Calculated properties

Formula	Space group	Case	Method	Remark	Most stable charge state at the dislocation core with the Fermi level at mid-gap [e]	Equilibrium charge state q in the bulk for E_F = E_VBM + E_g/2 [e]	Fermi level above the bulk VBM at which the defect at the core changes between charge states +2 and +1 [eV]	Fermi level above the bulk VBM at which the defect at the core changes between charge states +1 and 0 [eV]	Fermi level above the bulk VBM at which the defect at the core changes between charge states 0 and -1 [eV]	+2/+1 charge-state transition energy in the bulk crystal, away from the dislocation, referenced to the bulk valence band edge [eV]
SiC	P63mc	interstitial C at the C core of the basal 90° Shockley partial, 4H polytype, Burgers vector 1/3⟨1-100⟩, line along ⟨11-20⟩, glide plane (0001), core structure: glide set, with the single-period reconstruction, one defect per 12.3 Å of line	HSE06 on r²SCAN geometries	not checked against measurements	0.00	0.00	0.85	0.86	2.25	0.99